First-principles data

SrCuAs (I4₁md, #109), substitutional Ag impurity at the Sr site, site fraction 1/10
functional: hybrid DFT (HSE06)
computed widest gap near the Fermi level: 0.450 eV
computed gap between filled and empty levels: 0.000 eV

Rb2IrO2F4 (C2/m), N substituting for O, 1 in 8
functional: DFT (r2SCAN)
lattice constant a: 10.21 Å
lattice constant b: 6.049 Å
lattice constant c: 4.792 Å
mean distance from the doped site to its nearest neighbour: 1.699 Å
change in volume per atom: 0.323 %

Fe₄Co₃Ni (Pmmm, #47), neutral Co-site vacancy (14-fold site), pure-element reservoirs, 32-atom supercell
functional: DFT (PBEsol)
defect formation energy: 1.63 eV

RaCa₂As₂ (P3̄m1, #164)
functional: hybrid DFT (HSE06)
energy of formation: -1.27 eV per atom

KAgReBr₃Cl₃ (P1, #1)
functional: MACE-MPA-0 (machine-learned potential)
remark: doubtful: it relaxed to a cell whose proportions differ from the given one's by over 8%
volume: 33.4 Å³ per atom

Na₂TlSbI₆ (R3, #146), neutral Na-site vacancy (site 1 of 2), pure-element reservoirs, 30-atom supercell
functional: r2SCAN+D4
remark: doubtful: it includes the strain energy of another functional's geometry
defect formation energy: 3.53 eV

PdAu4In2 (Cmmm), neutral In-on-Au antisite (site 2 of 2), 28-atom cell
functional: hybrid DFT (HSE06)
density of states within about 0.4 eV of the Fermi level: 0.307 states/eV per atom

palladium(II) sulfide (P4₂/mmc, #131), (101) surface plane, t_film = 15.1 Å
functional: HISS
electron affinity: 4.94 eV